We ran PBEsol on HSE06 geometries on C on Al's site next to Ga on Al's site in alpha-Al2O3 [R-3c] (charge 0, spin 1/2, about C1 symmetry, nucleus: O with 1 C at 1.39 Å and 3 Al at 1.96 to 2.17 Å, 1.39 Å from the atom with the most spin) (remark: this charge is never the stable one) and found that its isotropic part of the ¹⁷O hyperfine tensor is -10.4 MHz, its electron–nuclear dipolar coupling constant T for ¹⁷O (A∥ = A_iso + 2T) is -13.4 MHz, its ¹⁷O CQ is -8.49 MHz and its Voronoi spin population of the atom is 0.073 electrons. We ran PBEsol on HSE06 geometries on C on Si's site next to S on O's site in alpha-quartz SiO2 [P3221] (charge -1, spin 1/2, about C1 symmetry, nucleus: O with 1 C at 1.36 Å and 1 Si at 1.63 Å, 1.36 Å from the atom with the most spin) (remark: a lower, rearranged state exists) and found that its isotropic part of the ¹⁷O hyperfine tensor is -8.19 MHz, its electron–nuclear dipolar coupling constant T for ¹⁷O (A∥ = A_iso + 2T) is -17.3 MHz, its ¹⁷O CQ is -8.68 MHz and its Voronoi spin population of the atom is 0.097 electrons. When a C–Ta defect pair (C_O–Ta_Hf) in o-HfO2 [#29] (charge 0, spin 1/2, on the O site with 3 Hf at a mean 2.10 Å, about C1 symmetry, nucleus: O with 3 Hf at 2.04 to 2.14 Å, 2.73 Å from the atom with the most spin) is calculated with r2SCAN on HSE06 geometries (remark: this charge is never the stable one; the electron may be partly the host's own; in a test radical the isotropic part was over 25% off the all-electron value), the isotropic part of the ¹⁷O hyperfine tensor is -18.7 MHz and the electron–nuclear dipolar coupling constant T for ¹⁷O (A∥ = A_iso + 2T) is -6.36 MHz. When substitutional Ag on the Zr site (Ag_Zr) in monoclinic ZrO2 (charge -2, spin 1/2, about C1 symmetry, nucleus: O with 2 Zr at 1.97 to 2.09 Å and 1 Ag at 2.08 Å, 2.08 Å from the atom with the most spin) is calculated with PBEsol on HSE06 geometries, the isotropic part of the ¹⁷O hyperfine tensor is -45.9 MHz, the electron–nuclear dipolar coupling constant T for ¹⁷O (A∥ = A_iso + 2T) is -16.9 MHz, the ¹⁷O CQ is -3.23 MHz and the Voronoi spin population of the atom is 0.108 electrons. We ran PBEsol on HSE06 geometries on a Ca–Sn defect pair (Ca_Ga–Sn_Ga) in monoclinic Ga2O3 (charge +1, spin 1/2, on the Ga site with 6 O at a mean 2.00 Å and the Ga site with 6 O at a mean 2.00 Å, about C1 symmetry, nucleus: O with 3 Ga at 1.84 to 1.97 Å, 2.78 Å from the atom with the most spin) and found that its isotropic part of the ¹⁷O hyperfine tensor is -11.8 MHz, its electron–nuclear dipolar coupling constant T for ¹⁷O (A∥ = A_iso + 2T) is -18.7 MHz, its ¹⁷O CQ is 3.16 MHz and its Voronoi spin population of the atom is 0.119 electrons. When an Al–Si defect pair (Al_Zr–Si_Hf) in ZrHfO4 [#7] (polar orthorhombic phase, Hf and Zr in alternate (001) planes, charge 0, spin 1/2, about C1 symmetry, nucleus: O with 2 Hf at 2.00 to 2.21 Å and 1 Zr at 2.14 Å, 2.87 Å from the atom with the most spin) is calculated with HSE06 hybrid DFT (remark: a lower, rearranged state exists), the isotropic part of the ¹⁷O hyperfine tensor is -4.77 MHz, the electron–nuclear dipolar coupling constant T for ¹⁷O (A∥ = A_iso + 2T) is -4.09 MHz, the ¹⁷O CQ is 1.66 MHz, the EFG asymmetry parameter η is 0.58, the Voronoi spin population of the atom is 0.022 electrons and the l = 0 projected spin population in the atom's PAW sphere is 0.001 electrons. We ran PBEsol on HSE06 geometries on a Ga–N defect pair (Ga_In–N_O) in cubic In2O3 (charge +2, spin 1/2, on the In site with 6 O at a mean 2.19 Å, about C1 symmetry, nucleus: O with 1 Ga at 2.05 Å and 3 In at 2.16 to 2.20 Å, 2.92 Å from the atom with the most spin) and found that its isotropic part of the ¹⁷O hyperfine tensor is -7.58 MHz, its electron–nuclear dipolar coupling constant T for ¹⁷O (A∥ = A_iso + 2T) is -4.20 MHz, its ¹⁷O CQ is -1.48 MHz and its Voronoi spin population of the atom is 0.026 electrons. When a F–H defect pair (F_O–H_i) in hexagonal GeO2 (charge +1, spin 1/2, about C1 symmetry, nucleus: O with 1 H at 0.99 Å and 2 Ge at 1.83 to 1.94 Å, 1.94 Å from the atom with the most spin) is calculated with r2SCAN on HSE06 geometries (remark: this charge is never the stable one; in a test radical the isotropic part was over 25% off the all-electron value), the isotropic part of the ¹⁷O hyperfine tensor is -165 MHz and the electron–nuclear dipolar coupling constant T for ¹⁷O (A∥ = A_iso + 2T) is -12.4 MHz. When substitutional Ni on the Y site (Ni_Y) in bixbyite Y2O3 (charge -2, spin 1/2, on the Y site with 6 O at a mean 2.28 Å, about C1 symmetry, nucleus: O with 3 Y at 2.16 to 2.22 Å, 2.95 Å from the atom with the most spin) is calculated with HSE06 hybrid DFT, the isotropic part of the ¹⁷O hyperfine tensor is -4.62 MHz, the electron–nuclear dipolar coupling constant T for ¹⁷O (A∥ = A_iso + 2T) is -1.99 MHz, the ¹⁷O CQ is -0.88 MHz, the EFG asymmetry parameter η is 0.38, the Voronoi spin population of the atom is 0.010 electrons and the l = 0 projected spin population in the atom's PAW sphere is 0.001 electrons. We ran PBEsol on HSE06 geometries on a B–N defect pair (B_Mg–N_O) in B1 MgO (charge +1, spin 1/2, about Cs symmetry, nucleus: O with 5 Mg at 1.99 to 2.06 Å, 2.9 Å from the atom with the most spin, mean of 2 alike) (remark: this charge is never the stable one) and found that its isotropic part of the ¹⁷O hyperfine tensor is -3.15 MHz, its electron–nuclear dipolar coupling constant T for ¹⁷O (A∥ = A_iso + 2T) is -8.86 MHz, its ¹⁷O CQ is 0.58 MHz and its Voronoi spin population of the atom is 0.056 electrons.